Simulation summary

formula	symmetry	system	functional	remark	result
Cs2PaF7 (001)	C2/c	3.5 Å thin film	PBEsol	-	CBM depth below vacuum 3.07 eV
In3AlAs2Sb2	P3m1	-	r²SCAN+D3(BJ)-ATM	doubtful: it includes the strain energy of another functional's geometry	formation energy -0.26 eV per atom
uranium boron carbide	Cmcm	-	SG4	-	calculated band gap Eg 0.00 eV
HfTi3Al2C2	P3m1	Mg(Ti) (site 3 of 3), 1 of 12 replaced	MS1	-	DOS within ~0.4 eV of EF 0.406 states/eV per atom
CaPt2In	P63/mmc	-	SevenNet-0 (machine-learned potential)	-	min. optical phonon freq. at Γ (imag. as negative) 38.05 cm-1
Sc8RuPtPd4Zn2	C2/m	-	SevenNet-l3i5 (machine-learned potential)	-	incompressibility 104 GPa
CoPtNi2 (100)	I-4m2	3.6 Å thin film	HISS	-	calculated band gap Eg 0.00 eV
LaBi3In4O12	Pm	-	r²SCAN-L	doubtful	orientationally averaged effective hole mass (harmonic average) 4.159 m_0
MgTl2Cl4 (010)	C2/m	9.5 Å thin film	MS0	-	CBM depth below vacuum 2.86 eV
Ca4LaSe5	-	slab model of the (001) surface, parent-cubic {100} orientation, thickness of about 15 Å, with replacement of the outermost calcium by strontium	PBEsol+D3(BJ)	-	calculated band gap Eg 0.00 eV
Ta2Pt9Al	P4/mmm	Nb(Ta), 1 of 4 replaced	r2SCAN	-	a-axis lattice constant 3.948 angstrom; c-axis lattice parameter 11.84 angstrom; mean distance between the dopant and its 12 nearest neighbours 2.795 angstrom; volume change per atom 0.030 %
CdSbAsO5	P-1	-	r2SCAN	-	effective mass of electrons 1.10 m_0
K2Ag2GeS4 (001)	Fddd	15.5 Å thin film	LDA	-	calculated direct band gap 1.840 eV
CuAl2-type CuIn2	-	-	PET-MAD-S 1.6 (machine-learned potential)	-	shear modulus (VRH average) 18.17 GPa; aggregate Young's modulus Y (VRH) 50.03 GPa; second-order elastic constant C11 101.6 GPa; second-order elastic constant C12 46.01 GPa; second-order elastic constant C13 54.70 GPa; second-order elastic constant C33 94.20 GPa
MnCoAl12	Amm2	v(Al) (q = 0) (next to 10 Al and 1 Co), simulation box of 28 atoms	BLYP	-	DOS within ~0.4 eV of EF 0.314 states/eV per atom
Ti4CrGe3	I4/mcm	-	PBEsol	-	a-axis lattice constant 9.789 angstrom; c-axis lattice parameter 4.909 angstrom; calculated density 6.514 g cm⁻³; ⟨dNN⟩ 2.532 angstrom; minimum distance between any two atoms 2.454 angstrom
La3Ag2Al4	-	(001) film, about 8 Å thick (on the ordered crystal's own axes)	HSE06	-	DOS within ~0.2 eV of EF 0.332 states/eV per atom
LaPd4P2	P42/mnm	Pd(i) (q = 0), simulation box of 28 atoms	r2SCAN	-	maximum atomic displacement in the host lattice 0.912 angstrom
Zr4Ta2Si3C2	C2	-	HSE03+SOC	-	DOS within ~0.4 eV of EF 0.337 states/eV per atom; ΔE_mix vs. C2/m Zr4Ta2C5 and C2/m Zr4Ta2Si5 213.1 meV/atom
Au5Cu4Ge (101)	P4/mmm	9.2 Å thin film	vdW-DF	doubtful: it includes the strain energy of another functional's geometry	specific surface energy 1.20 J/m^2
SrSbVO5	P-1	-	r2SCAN	-	volume per atom 15.7 Å³/atom
huanzalaite (magnesium wolframate)	-	Zr(W), 1 of 4 replaced	r2SCAN	-	a-axis lattice constant 4.686 angstrom; length of lattice vector b 5.731 angstrom; c-axis lattice parameter 5.045 angstrom; mean distance between the dopant and its 6 nearest neighbours 2.088 angstrom; volume change per atom 3.298 %
Pb2GeBr6	P-31m	Sb substituting for Pb, 1 in 6	LDA	doubtful: it includes the strain energy of another functional's geometry	ΔE_sub 2.21 eV
Ti4SnSiN2	P-6m2	-	r²SCAN+SOC	-	DOS within ~0.4 eV of EF 0.548 states/eV per atom
Zr5V2C2N5	P1	neutral N vacancy (site 5 of 5), 28-atom cell	HSE12	doubtful: the cells may differ in a second way, such as a distortion that only some of them made, so their differences needn't come from the stated change	DOS within ~0.4 eV of EF 0.231 states/eV per atom
Ti2Mo2C3	R-3m	B(C) (next to 6 Ti), 1 of 12 replaced	mBEEF	doubtful: it includes the strain energy of another functional's geometry	ΔE_sub 1.32 eV
hexagonal yttrium indate	P63cm	C(O) (site 3 of 4), 1 of 18 replaced	HSE06	-	ΔE_sub 8.67 eV
Sn3GeSi2	I-4m2	neutral Ge vacancy, 30-atom cell, from the pure elements	HSE06	doubtful: it includes the strain energy of another functional's geometry	formation energy 2.47 eV
CoAuCu4Sn6 (100)	C2/m	6.2 Å thin film	r2SCAN	-	work function Φ 4.44 eV
Y3ScAl4	P4/mmm	(110) surface, 4.9 Å film	r²SCAN+D3(BJ)-ATM	-	specific surface energy 1.26 J/m^2
Sn3GeO8	Pmmm	-	r2SCAN	-	a-axis lattice constant 3.133 angstrom; length of lattice vector b 6.596 angstrom; c-axis lattice parameter 6.663 angstrom
HfZrAuAg (110)	P4mm	7.3 Å thin film	PBEsol	-	DOS within ~0.2 eV of EF 0.841 states/eV per atom